Simulation summary

one Li atom adsorbed on 4% biaxially tensile-strained free-standing pristine monolayer h-BN by HSE06+rVV10 on r²SCAN+rVV10 geometries (remark: the same calculation in r2SCAN+rVV10 missed its lab check) => adsorption energy at the most stable site, relative to the isolated atom (positive = bound) 0.15 eV, E$_{TS}$ (through-sheet penetration, free atom = 0) 4.98 eV
gas-phase reaction Ti(nBu)Cl3 → TiHCl3 + C4H8, C4H8: 1-butene by transition-state theory on PBE0-D3(BJ) (remark: not checked against measurements; the saddle lies below the separated products) => log10(k∞/s⁻¹) at 200 °C -1.8, log10(k∞/s⁻¹) at 300 °C 0.8, log10(k∞/s⁻¹) at 400 °C 2.6
orthorhombic HfO2(100) on amorphous Al2O3, mean line of the regular Al atoms inside the amorphous Al2O3 in a stack by HSE06 ΔSCF (remark: one small model of the interface) => core-level Al 2p binding energy (from the valence band maximum of orthorhombic HfO2, calibrated to one measured line) 71.51 eV
elemental silicon (Si), Se–vacancy pair (V$_{Si}$–Se$_{Si}$), charge -1, spin 1/2, about Cs symmetry, nucleus: Si with 4 Si at 2.36 Å, 4.08 Å from the atom with the most spin, mean of 2 alike by PBEsol on HSE06 geometries (remark: not a gapped ground state in this method; sensitive to the k-mesh; the isotropic part lacks core polarization) => A$_{iso}$(²⁹Si) -13.2 MHz, anisotropic ²⁹Si hyperfine constant b (A∥ = a + 2b) -1.38 MHz
hafnium(IV) silicate (HfSiO$_4$) (I4$_1$/amd, #141), O-site vacancy, charge -1, spin 1/2, about Cs symmetry, nucleus: Si with 3 O at 1.69 Å, 2.91 Å from the atom with the most spin by DD-PBE0 on HSE06 geometries (remark: this charge is never the stable one; the isotropic part lacks core polarization) => A$_{iso}$(²⁹Si) -1.69 MHz, anisotropic ²⁹Si hyperfine constant b (A∥ = a + 2b) -7.64 MHz
a Ga dangling bond (backed by three N) near the interface of Si3N4 on the polar faces of GaN, 0.6 Å into the GaN from interface 1, the Ga face, (0001), of GaN against Si3N4, total charge +1, reaction: Ga-H + H on an anion → bare Ga + H2 by r²SCAN + transition-state theory with a kT/h prefactor (remark: one path at one site in one model; not checked against measurements) => log10(k$_{forward}$ [s⁻¹]), ZPE included, at 125 °C -2.1, log10(k$_{forward}$ [s⁻¹]), ZPE included, at 400 °C 4.2, zero-point-corrected log10 of the reverse reaction rate in s⁻¹ at 125 °C 8.7, zero-point-corrected log10 of the reverse reaction rate in s⁻¹ at 400 °C 10.7
a-HfF$_4$, ligand transfer F* + SiHCl(CH3)2 → Cl* + SiHF(CH3)2, which hands Cl to a top Hf atom (originally bonded to 6 F), simulation cell with a 1.39 nm² cross-section parallel to the surface by r²SCAN+rVV10 (remark: one site of one small amorphous model) => ZPVE correction to the activation barrier from the adsorbed state -0.01 eV, zero-point vibrational energy correction to the TS energy, with separated reactants as the zero of energy 0.03 eV, ΔZPE_ads (before reaction) 0.04 eV, difference in zero-point vibrational energy between the separated products and the separated reactants 0.00 eV
aluminium nitride (AlN), Al-site Co by DFT-r2SCAN => local magnetic moment on the Co atom in charge state -2, within its PAW sphere 1.85 μ_B
elementary step CH$_2$C(O)CHC(C)O* + O* → CHC(O)CHC(C)O* + OH* on Rh(211) by rev-vdW-DF2 (remark: not checked against measurements) => surface reaction energy ΔE, each adsorbate in its own cell 0.06 eV
aqueous cleavage of the Ge-N bond of Ge(OH)3-NHGeH3 (a cluster model of germanium oxynitride) by F⁻, 3 extra explicit H2O, [etchant] = 1 M, associative pathway by PBE0-D3(BJ)/SMD//B3LYP-D4 (remark: this method missed its lab check; in ωB97M-V/SMD it lies below a neighboring minimum, so is no barrier from that side) => ΔG‡ for H transfer via TS3 measured from the separated reactants at 25 °C 41.0 kJ/mol
ordered Hf$_{0.5}$Zr$_{0.5}$O$_2$ (Pc, #7), O-site vacancy, O site, 2 Hf + 2 Zr neighbours at a mean 2.19 Å, net moment 1 μB at charge +1 and 0 μB at charge 0, metastable form at charge +1 by HISS (remark: the host also self-traps holes; such values missed their lab check) => free-to-bound emission linewidth at 0 K (hole capture in charge state 0) 0.50 eV
nitrogen-doped GaAs (F-43m) with a dopant concentration of 6.9×10²⁰ atoms/cm³ (3.12% of the arsenic replaced), periodically repeated neutral dopants, lattice constants fixed at the undoped r2SCAN values, no SOC by DFT-r2SCAN (remark: not checked against measurements) => number of delocalized host-band carriers per dopant atom 0.00
gaseous tris(acetylacetonato)rhodium (Rh(acac)3), C atom (bonded to H and 2 C; one of 3 alike), in the isolated-molecule limit by r²SCAN+rVV10 => d(C–H) 1.08 Å, r(C-C) 1.40 Å
layer of surface-bound NH on a (110) slab of tetragonal MoSi$_2$ terminated by both Mo and Si atoms, 1.25 nm² of surface per periodic cell by r²SCAN+rVV10//rev-vdW-DF2 (remark: not checked against measurements; may be too high, as it was run without spin) => average formation energy per adsorbate with respect to NH$_3$ and H$_2$ gases, 0.8 adsorbates/nm² -0.95 eV, average formation energy per adsorbate with respect to NH$_3$ and H$_2$ gases, 2.4 adsorbates/nm² -0.82 eV, average formation energy per adsorbate with respect to NH$_3$ and H$_2$ gases, 5.6 adsorbates/nm² -0.49 eV, average formation energy per adsorbate with respect to NH$_3$ and H$_2$ gases, 8.0 adsorbates/nm² -0.35 eV
corundum (aluminum(III) oxide), interstitial Rh, charge +3, atom: O with 3 Al at 1.86 to 2.08 Å and 1 Rh at 1.95 Å, 1.9 Å from the defect by r²SCAN ΔSCF (remark: such values missed their lab check) => O 1s XPS chemical shift relative to the defect-free host 1.36 eV, initial-state O 1s binding-energy shift with respect to the pristine crystal 1.93 eV, final-state term of the O 1s CLS (referenced to the defect-free bulk) -0.57 eV
bare Ru(0001) surface, reaction HfCl4 → HfCl3* + Cl* at a full inhibitor layer of 1,2,4-triazole (bound by triazole → C2H3N3*; 3.8 per nm²), less one molecule per cell,, 1.57 nm² slab cell, gas phase at 10 Pa by transition-state theory on r²SCAN+rVV10 (remark: not checked against measurements; an unconfirmed saddle; the inhibitors move aside, over an unknown barrier; with estimated vibrations) => lg(r$_{net}$ / s⁻¹) per site, competing pathways excluded, T = 150 °C 4.1, lg(r$_{net}$ / s⁻¹) per site, competing pathways excluded, T = 250 °C 3.9, lg(r$_{net}$ / s⁻¹) per site, competing pathways excluded, T = 350 °C 3.6
gas-phase reaction La(OiPr)3 + NH3 → La(NH2)(OiPr)2 + iPrOH by PBE0-D3(BJ) (remark: not checked against measurements) => 298 K reaction enthalpy 88.7 kJ/mol, entropy of reaction at 298 K and 1 bar 39 J/(mol K)
tetragonal P42/nmc Hf$_{0.5}$Zr$_{0.5}$O$_2$ with Gd substituting 12.5% of the cation sites and charge-compensating vacancies on 3.12% of the O sites, -2% biaxial strain relative to the polar phase's (111) plane, lowest-energy orientation for this phase, one Hf$_{14}$Zr$_{14}$Gd$_4$O$_{62}$ SQS cell by r²SCAN+rVV10 (remark: not checked against measurements; the tetragonal cell is distorted, and is tetragonal only on average; nearer to cubic than to tetragonal) => minimum pseudocubic lattice parameter 5.099 Å, second-longest pseudocubic lattice parameter 5.122 Å, pseudocubic long-axis length 5.135 Å
CH$_3$CCHC* dissociation to CH$_2$CCHC* + H* on the CoSi$_2$(110) surface exposing both Co and Si by r²SCAN+rVV10//rev-vdW-DF2 (remark: the same calculation in rev-vdW-DF2 missed its lab check) => intrinsic activation energy of the surface step, from the adsorbed reactant 0.39 eV
zirconium(IV) silicate (ZrSiO$_4$) (I4$_1$/amd, #141), Si-site P, energetically preferred configuration in each charge state by DFT-HSE06 (remark: not checked against measurements) => lowest principal elastic dipole moment at charge -1 and E$_F$ = E$_v$ (positive sign: defect expands the lattice) 5.5 eV, intermediate principal component of the defect elastic dipole in charge state -1, Fermi energy at the valence-band maximum, positive for a defect that expands the host 6.0 eV, largest elastic dipole eigenvalue at charge -1, Fermi energy at the valence-band maximum (positive if the lattice expands) 14.2 eV
amorphous SiO2 with 4.1 OH per nm², reaction O-H* + (O)2MoCl3* → (O)3MoCl2* + HCl (later ligand exchange; following O-H* + MoCl5 → O-MoCl4* + HCl and then O-H* + O-MoCl4* → (O)2MoCl3* + HCl; the grafted Mo is bonded to two O of the surface), 1.45 nm² cell by r²SCAN+rVV10 (remark: one patch of a glass that a learned potential made) => q$_B$(reacting Mo, TS) 2.40 e, q$_B$(reacting Cl, TS) -0.49 e
single Fe atom on freestanding 1T-ZrS$_2$ monolayer with two S vacancies at nearest sites on opposite faces by rev-vdW-DF2 on r²SCAN+rVV10 geometries (remark: the same calculation in r2SCAN+rVV10 missed its lab check; the empty opening is metastable) => adsorption energy at the most stable site, relative to the isolated atom (positive = bound) 4.16 eV, E$_{TS}$ (through-sheet penetration, free atom = 0) -2.98 eV, energy of the lowest-energy site referenced to the adatom on the pristine sheet 0.08 eV, relative energy of the pass-through transition state (zero: adatom on pristine sheet) 1.25 eV
zirconium boride (ZrB$_2$) (P6/mmm, #191), Cu diffusing by the vacancy mechanism, on the Zr sublattice, in a pair with one Zr vacancy by optB86b-vdW on r²SCAN geometries (remark: not checked against measurements; an upper bound; activation energies built on it missed their lab check) => in-plane migration barrier, (001) plane 4.12 eV, E$_{saddle}$,max (solute hops) − E$_{min}$ (solute–vacancy pair) 0.20 eV
bare Ru(0001) vs. methylated a-SiO$_2$ as a SiOCH model (2.8 nm⁻² Si-CH$_3$, 1.4 nm⁻² OH), initial uptake of (1,3-cyclohexadiene)(p-cymene)ruthenium after the inhibitor acetic acid (100 Pa; a layer with a one-molecule gap in each cell wherever it stays, which leaves SiOCH with none), precursor partial pressure 10 Pa by transition-state theory on rev-vdW-DF2//r²SCAN+rVV10 (no better than guessing on published processes) (remark: this method missed its lab check on sticking probabilities; first steps on ideal surfaces, not a film's selectivity; one patch of a glass that a learned potential made; the limits are for a further step that takes 1 s or no time; the slab may have a lower form; this approach missed its lab check on selectivity; uptake on Ru(0001) is rough; uptake on SiOCH may be too low) => lower limit of the common logarithm of the Ru(0001)-to-SiOCH uptake-rate ratio at 150 °C -10.8, lower limit of the common logarithm of the Ru(0001)-to-SiOCH uptake-rate ratio at 250 °C -8.7, lower limit of the common logarithm of the Ru(0001)-to-SiOCH uptake-rate ratio at 350 °C -7.2, upper limit of log10 of the uptake rate on Ru(0001) over that on SiOCH at 150 °C -4.5, upper limit of log10 of the uptake rate on Ru(0001) over that on SiOCH at 250 °C -1.1, upper limit of log10 of the uptake rate on Ru(0001) over that on SiOCH at 350 °C 1.3